Calculated properties

Calculations on wurtzite AlN with Sc on 33.3% of the cation sites, with the dopants filling adjacent basal planes in turn (stress-free, Al32Sc16N48 cell, uniform polarization reversal through the layered hexagonal structure) with r2SCAN+rVV10 (remark: not checked against measurements) yield a transition-state energy for polarization switching, relative to the initial polar state of 95.7 meV per formula unit and an E_reversed − E_initial (dopants fixed in place) of -6.6 meV per formula unit.